First-principles data

glassy SiO$_2$ of low density, one NH3 molecule, bottleneck geometry for a single cell: centre to nearest atom of the empty glass 2.58 Å, ring composition 9 Si and 9 O, shortest guest–glass separation H···O 2.24 Å / r²SCAN on r²SCAN+rVV10 geometries (remark: not checked against measurements; the glass is a bond-switching model) / E$_a$ for permeation (highest transition state on the easiest route through the glass vs. the free gas) 0.01 eV / E$_{TS}$ − E$_{min}$ for diffusion (TS: highest point of the easiest path through the glass, min: lowest-energy site) 0.66 eV
BPSG oxide with atomic ratios B/Si = 3/14 and P/Si = 2/14 (simulation cell Si$_{28}$B$_6$P$_4$O$_{75}$), one CO molecule, one cell's bottleneck, 5 Si/1 B/1 P/7 O ring, center 2.03 Å from nearest pristine-glass atom, min. contact 2.41 Å (C–O) / rev-vdW-DF2 on r²SCAN+rVV10 geometries (remark: not checked against measurements; the glass is a bond-switching model) / E$_a$ for permeation (highest transition state on the easiest route through the glass vs. the free gas) 0.82 eV / E$_{TS}$ − E$_{min}$ for diffusion (TS: highest point of the easiest path through the glass, min: lowest-energy site) 1.04 eV
amorphous phase of Al$_2$O$_3$, one Ar atom, at the diffusion-path bottleneck for a single cell, surrounding ring of 6 Al and 6 O, nearest atom of the undisturbed glass 0.88 Å from the centre, closest gas–glass pair Ar–Al at 2.22 Å / PBE0-D3(BJ) on r²SCAN+rVV10 geometries (remark: not checked against measurements; a learned potential made the glass; bonds of the glass change; a lower path may be missing) / E$_a$ for permeation (highest transition state on the easiest route through the glass vs. the free gas) 5.36 eV / E$_{TS}$ − E$_{min}$ for diffusion (TS: highest point of the easiest path through the glass, min: lowest-energy site) 4.65 eV
amorphous phase of Si$_2$N$_2$O, one Kr atom / rev-vdW-DF2 on r²SCAN+rVV10 geometries (remark: not checked against measurements; a learned potential made the glass) / median activation energy of permeability for 5 model cells (peak of the lowest-barrier path across the glass, gas-phase reference) 6.30 eV
P-doped silica glass (PSG, atomic P/Si = 1/8, Si$_{32}$P$_4$O$_{74}$ supercell), one HCl molecule / r²SCAN+rVV10 (remark: not checked against measurements; the glass is a bond-switching model; for the intact gas, which may also react with the glass; in some cells a lower path may be missing) / median activation energy of permeability for 5 model cells (peak of the lowest-barrier path across the glass, gas-phase reference) 1.08 eV / ZPE-corrected E$_a$ for permeation (energy maximum on the lowest-barrier route through the amorphous solid, relative to the free gaseous permeant, median of 5 cells) 1.14 eV / overall diffusion barrier along the optimal minimum-energy path (MEP) through the glass, referenced to the lowest-energy site (5-cell median) 1.56 eV / median ZPE-corrected diffusion barrier over 5 cells, from the most stable site to the highest point of the easiest path through the amorphous network 1.57 eV
organosilicate glass (SiCOH) with two methyl groups to three Si (modelled as Si27C18O45H54), one CH4 molecule, at one cell's bottleneck, centred 1.69 Å from the nearest atom of the undisturbed glass, closest contact H to H 2.03 Å / PBE0-D3(BJ) on r²SCAN+rVV10 geometries (remark: not checked against measurements; the glass is a bond-switching model) / E$_a$ for permeation (highest transition state on the easiest route through the glass vs. the free gas) 0.61 eV / E$_{TS}$ − E$_{min}$ for diffusion (TS: highest point of the easiest path through the glass, min: lowest-energy site) 0.82 eV
a-SiOC (9 at.% C, H-free, Si$_{42}$C$_{10}$O$_{64}$ supercell), one CO molecule / r²SCAN on r²SCAN+rVV10 geometries (remark: not checked against measurements; the glass is a bond-switching model; for the intact gas, which may also react with the glass) / median activation energy of permeability for 5 model cells (peak of the lowest-barrier path across the glass, gas-phase reference) 0.73 eV / overall diffusion barrier along the optimal minimum-energy path (MEP) through the glass, referenced to the lowest-energy site (5-cell median) 0.85 eV
hydrogenated amorphous carbon (a-C:H) with 36% H (modelled as C96H54), one HF molecule, at one cell's bottleneck, in a ring of 17 C atoms, centred 1.6 Å from the nearest atom of the undisturbed glass, closest contact F to H 1.91 Å / r²SCAN+rVV10 (remark: not checked against measurements; the glass is a bond-switching model) / E$_a$ for permeation (highest transition state on the easiest route through the glass vs. the free gas) 0.63 eV / E$_{TS}$ − E$_{min}$ for diffusion (TS: highest point of the easiest path through the glass, min: lowest-energy site) 1.22 eV / zero-point energy correction to the permeation barrier 0.06 eV
amorphous sp²-BN, one H2 molecule, bottleneck geometry for a single cell: centre to nearest atom of the empty glass 1.66 Å, ring composition 7 B and 7 N, shortest guest–glass separation H···N 1.98 Å / rev-vdW-DF2 on r²SCAN+rVV10 geometries (remark: not checked against measurements; the glass is a bond-switching model; bonds of the glass change; for the intact gas, which may also react with the glass) / E$_a$ for permeation (highest transition state on the easiest route through the glass vs. the free gas) 1.19 eV / E$_{TS}$ − E$_{min}$ for diffusion (TS: highest point of the easiest path through the glass, min: lowest-energy site) 1.38 eV
amorphous hydrogenated silicon carbide (a-SiC:H) containing 42 at.% hydrogen (Si$_{40}$C$_{44}$H$_{60}$ model), one HF molecule, at the critical doorway of a single cell, a ring made of 12 Si and 12 C, centred 1.52 Å from the nearest atom in the unperturbed glass structure, closest approach (H–H) of 1.15 Å / rev-vdW-DF2 on r²SCAN+rVV10 geometries (remark: not checked against measurements; the glass is a bond-switching model) / E$_a$ for permeation (highest transition state on the easiest route through the glass vs. the free gas) 0.87 eV / E$_{TS}$ − E$_{min}$ for diffusion (TS: highest point of the easiest path through the glass, min: lowest-energy site) 1.14 eV
amorphous phase of Nb$_2$O$_5$, one Ar atom, bottleneck geometry for a single cell: centre to nearest atom of the empty glass 1.91 Å, ring composition 5 Nb and 5 O, shortest guest–glass separation Ar···O 2.48 Å / rev-vdW-DF2 on r²SCAN+rVV10 geometries (remark: not checked against measurements; a learned potential made the glass; bonds of the glass change) / E$_a$ for permeation (highest transition state on the easiest route through the glass vs. the free gas) 2.85 eV / E$_{TS}$ − E$_{min}$ for diffusion (TS: highest point of the easiest path through the glass, min: lowest-energy site) 2.66 eV
hydrogenated amorphous silicon carbonitride (a-SiCN:H, 21 at.% H, Si$_{46}$N$_{32}$C$_{26}$H$_{28}$ cell), one Ne atom / PBE0-D3(BJ) on r²SCAN+rVV10 geometries (remark: not checked against measurements; the glass is a bond-switching model; in some cells the top is approximate, as no saddle converged) / median activation energy of permeability for 5 model cells (peak of the lowest-barrier path across the glass, gas-phase reference) 1.03 eV
a-SiOCN containing 11 at.% H (Si$_{40}$O$_{40}$N$_{18}$C$_{10}$H$_{14}$ cell), one triplet O2 molecule, at the diffusion bottleneck of one model cell, within a ring of 7 silicon, 2 nitrogen and 5 oxygen atoms, centred 1.73 Å from the nearest atom of the undistorted glass, with a closest contact of 2.37 Å between O and O / r²SCAN on r²SCAN+rVV10 geometries (remark: not checked against measurements; the glass is a bond-switching model; the search can miss sites where the gas takes an electron or reacts) / E$_a$ for permeation (highest transition state on the easiest route through the glass vs. the free gas) 1.83 eV / E$_{TS}$ − E$_{min}$ for diffusion (TS: highest point of the easiest path through the glass, min: lowest-energy site) 1.93 eV
amorphous silicon nitride with 20 at.% incorporated H (SiN:H, simulated as Si$_{44}$N$_{62}$H$_{26}$), one CO molecule, at the bottleneck of one simulation cell, centered 1.47 Å from the nearest atom of the unperturbed glass, shortest guest–host contact C···H 1.99 Å / PBE0-D3(BJ) on r²SCAN+rVV10 geometries (remark: not checked against measurements; the glass is a bond-switching model; for the intact gas, which may also react with the glass; what the saddle joins is unconfirmed) / E$_a$ for permeation (highest transition state on the easiest route through the glass vs. the free gas) 3.15 eV / E$_{TS}$ − E$_{min}$ for diffusion (TS: highest point of the easiest path through the glass, min: lowest-energy site) 2.99 eV
hydrogenated amorphous silicon, with 10% H (modelled as H12Si108), one CH4 molecule, at one cell's bottleneck, in a ring of 11 Si atoms, centred 0.84 Å from the nearest atom of the undisturbed glass, closest contact H to H 1.86 Å / rev-vdW-DF2 on r²SCAN+rVV10 geometries (remark: not checked against measurements; a learned potential made the glass) / E$_a$ for permeation (highest transition state on the easiest route through the glass vs. the free gas) 3.30 eV / E$_{TS}$ − E$_{min}$ for diffusion (TS: highest point of the easiest path through the glass, min: lowest-energy site) 2.63 eV
amorphous SiO2 with one OH group to six Si (modelled as Si36O75H6), one HCl molecule, at one cell's bottleneck, centred 0.51 Å from the nearest atom of the undisturbed glass, closest contact H to O 1.60 Å / PBE0-D3(BJ) on r²SCAN+rVV10 geometries (remark: not checked against measurements; the glass is a bond-switching model; the top is approximate, as no saddle converged) / E$_a$ for permeation (highest transition state on the easiest route through the glass vs. the free gas) 0.79 eV / E$_{TS}$ − E$_{min}$ for diffusion (TS: highest point of the easiest path through the glass, min: lowest-energy site) 1.18 eV